Crystal; Case; Functional; Remark; Result
am-SiO2 with a surface OH concentration of 4.1 per nm²; "C atom (in a molecule with no bond to the surface; bonded to 2 H, O and C; C-O 1.43 Å, C-C 1.51 Å; one of 2 alike) of intact adsorbed (3-aminopropyl)triethoxysilane, coverage 0.69 per nm²"; r2SCAN ΔSCF on r2SCAN+rVV10 geometries; "its lab check passed, but had no case like this; one small patch, and a learned potential made the glass; the surface is metastable, as it has a lower form"; core-level C 1s binding energy (from the vacuum level of the adsorbate-free surface, calibrated to one measured line) 292.49 eV
hydroxylated monoclinic HfO2(-111) surface (2.3 terminal OH/nm², 2.3 bridging OH/nm²); C atom (bonded to 2 C and N) of intact adsorbed aniline, coverage 0.76 per nm²; PBEsol ΔSCF on r2SCAN+rVV10 geometries; its lab check passed, but had no case like this; core-level C 1s binding energy (from the vacuum level of the adsorbate-free surface, calibrated to one measured line) 291.09 eV
O(2×2)/Ru(0001) surface with hcp-site O at 1/4 ML coverage; "C atom (in C7H9Ru; bonded to H, 2 C and Ru; one of 4 alike) of the adsorbed product of the step Ru(EtCp)2 → Ru(EtCp)* + EtCp*, coverage 0.99 per nm²"; PBEsol ΔSCF on r2SCAN+rVV10 geometries; "its lab check passed, but had no case like this; the product may have lower forms"; core-level C 1s binding energy (from the Fermi level, calibrated to one measured line) 284.85 eV
clean (110) surface of molybdenum; "C atom (in CH3In; bonded to 3 H and In) of reacted InMe3 (split into CH3In (on Mo) and 2 × CH3 (on Mo)), coverage 0.89 per nm²"; RPBE ΔSCF on r2SCAN+rVV10 geometries; "its lab check passed, but had no case like this; other products may be lower; a charge-transfer final state, so the main line may lie higher"; core-level C 1s binding energy (from the Fermi level, calibrated to one measured line) 283.64 eV
clean (110) surface of tungsten; "C atom (in C5O5W; bonded to O and W; one of 3 alike) of the adsorbed product of the step W(CO)6 → W(CO)5* + CO*, coverage 0.88 per nm²"; RPBE ΔSCF on r2SCAN+rVV10 geometries; "its lab check passed, but had no case like this; the product may have lower forms"; core-level C 1s binding energy (from the Fermi level, calibrated to one measured line) 285.77 eV
β-Si3N4(0001) with 6.0 NH2 and 6.0 NH per nm²; "C atom (in C4H14N3Zr; bonded to 3 H and N; one of 4 alike) of the adsorbed product of the step N-Zr(NMe2)3* + NH3 → N-Zr(NH2)(NMe2)2* + HNMe2 (earlier: Zr(NMe2)4 binds at N-H and loses NMe2 as HNMe2), coverage 0.67 per nm²"; r2SCAN ΔSCF on r2SCAN+rVV10 geometries; "its lab check passed, but had no case like this; the product may have lower forms"; core-level C 1s binding energy (from the vacuum level of the adsorbate-free surface, calibrated to one measured line) 289.21 eV
clean α-Al2O3(0001); "C atom (bonded to H, N and C; one of 2 alike) of intact adsorbed pyridine, coverage 0.73 per nm²"; r2SCAN ΔSCF on r2SCAN+rVV10 geometries; less sure, as electrons probably drifted into a level that the hole pulls down; core-level C 1s binding energy (from the vacuum level of the adsorbate-free surface, calibrated to one measured line) 291.91 eV
bare TiN(100); "C atom (bonded to 3 H and Si; one of 3 alike) of intact adsorbed trimethyl(pyrrolidino)silane, coverage 0.86 per nm²"; PBEsol ΔSCF on r2SCAN+rVV10 geometries; "its lab check passed, but had no case like this; the hole is probably overscreened in this small cell"; core-level C 1s binding energy (from the Fermi level, calibrated to one measured line) 285.51 eV
hydroxylated wurtzite ZnO(0001) with a bridging OH density of 5.6 × 10¹⁴ cm⁻²; "C atom (in CH3O3S; bonded to 3 H and S) of the adsorbed product of the step OH* + MeSO3H → O3SMe* + H2O, coverage 0.92 per nm²"; r2SCAN ΔSCF on r2SCAN+rVV10 geometries; "its lab check passed, but had no case like this; the slab has an unscreened polarization field; the slab's own field lowers the top's lines by roughly 0.2 eV against the substrate's; the product may have lower forms"; core-level C 1s binding energy (from the vacuum level of the adsorbate-free surface, calibrated to one measured line) 290.05 eV
clean (0001) surface of cobalt; "C atom (in C6H18N3Si; bonded to 3 H and N; one of 6 alike) of reacted SiH(NMe2)3 (split into C6H18N3Si (on Co) and H (on Co)), coverage 1.19 per nm²"; PBEsol ΔSCF on r2SCAN+rVV10 geometries; "its lab check passed, but had no case like this; other products may be lower; the hole is probably overscreened in this small cell; a charge-transfer final state, so the main line may lie higher"; core-level C 1s binding energy (from the Fermi level, calibrated to one measured line) 286.21 eV
clean Si(100)-p(2×2) surface with asymmetric dimers; "C atom (bonded to 3 H and Si; one of 3 alike) of intact adsorbed SiMe3Cl, coverage 0.85 per nm²"; HSE06 ΔSCF on r2SCAN+rVV10 geometries; "its lab check passed, but had no case like this; at best metastable, as a reacted form is lower"; core-level C 1s binding energy (from the vacuum level of the adsorbate-free surface, calibrated to one measured line) 289.87 eV
gaseous butylamine (BuNH2); C atom (bonded to 3 H and C), isolated molecule; HSE06 ΔSCF on r2SCAN+rVV10 geometries; -; "core-level C 1s binding energy (from the vacuum level, calibrated to one measured line) 290.57 eV; core-level C 1s binding-energy shift (relative to C bonded to 4 H in gaseous CH4) -0.27 eV"
Ir(111) slab with a p(2×2) array of O adatoms in threefold fcc positions (¼ monolayer); "C atom (bonded to N and 2 C; C-N 1.36 Å, C-C 1.40 to 1.41 Å) of intact adsorbed benzotriazole, coverage 0.98 per nm²"; RPBE ΔSCF on r2SCAN+rVV10 geometries; its lab check passed, but had no case like this; core-level C 1s binding energy (from the Fermi level, calibrated to one measured line) 285.28 eV
clean Ge(100)-p(2×2) surface with asymmetric dimers; C atom (bonded to 2 H, O and C) of intact adsorbed EtOH, coverage 0.78 per nm²; HSE06 ΔSCF on r2SCAN+rVV10 geometries; less sure, as electrons probably drifted into a level that the hole pulls down; core-level C 1s binding energy (from the vacuum level of the adsorbate-free surface, calibrated to one measured line) 291.82 eV
bare, unpassivated (110) RuAl; "C atom (in CO; bonded to O, and to Ru of the surface) of reacted COS (split into CO (on Ru) and S (on Al and Ru)), coverage 1.00 per nm²"; RPBE ΔSCF on r2SCAN+rVV10 geometries; "its lab check passed, but had no case like this; other products may be lower"; core-level C 1s binding energy (from the Fermi level, calibrated to one measured line) 285.52 eV
clean amorphous InGaZnO4; "C atom (bonded to O and Co; C-O 1.16 Å, C-Co 1.72 Å) of intact adsorbed dicobalt hexacarbonyl tert-butylacetylene, coverage 0.86 per nm²"; PBEsol ΔSCF on r2SCAN+rVV10 geometries; "its lab check passed, but had no case like this; one small patch, and a learned potential made the glass; less sure, as electrons probably drifted into a level that the hole pulls down"; core-level C 1s binding energy (from the vacuum level of the adsorbate-free surface, calibrated to one measured line) 293.19 eV
bare, unpassivated NiSi(010) (space group No. 62, Pnma setting, b shortest); "C atom (bonded to 3 H and N; one of 4 alike) of intact adsorbed SiH2(NMe2)2, coverage 0.89 per nm²"; r2SCAN ΔSCF on r2SCAN+rVV10 geometries; "its lab check passed, but had no case like this; the thin slab distorts; the surface is metastable, as it has a lower form; the hole is probably overscreened in this small cell; a charge-transfer final state, so the main line may lie higher"; core-level C 1s binding energy (from the Fermi level, calibrated to one measured line) 286.54 eV